* Sc/Ta co-substituted Pca2₁ HfO$_2$ (Sc on 3.12% of cation sites, Ta on 3.12% of cation sites), 0 GPa, Hf$_{30}$ScTaO$_{64}$ quasirandom supercell, single configuration: HSE06 (remark: not checked against measurements) orientationally averaged ε$_∞$ 4.44
* polar orthorhombic (Pca21) ZrO2 with Er on 12.5% of the cation sites and compensating vacancies on 3.12% of the O sites, stress-free, one quasi-random Zr28Er4O62 cell: LDA (remark: not checked against measurements; a more distorted form of the stress-free polar phase is lower) orientationally averaged ε$_∞$ 5.29
* vacancy-compensated Sc-doped Pca2₁ HfO$_2$, Sc on 6.25% of cation sites and vacancies on 1.56% of O sites, 0 GPa, Hf$_{30}$Sc$_2$O$_{63}$ quasirandom supercell, single configuration: LDA (remark: not checked against measurements) orientationally averaged ε$_∞$ 5.12
* monoclinic ZrO$_2$, space group P21/c, doped with gadolinium (6.25% of cation sites) and containing 1.56% compensating oxygen vacancies, 0 GPa, Zr$_{30}$Gd$_2$O$_{63}$ quasirandom supercell, single configuration: r²SCAN (remark: not checked against measurements) orientationally averaged ε$_∞$ 4.77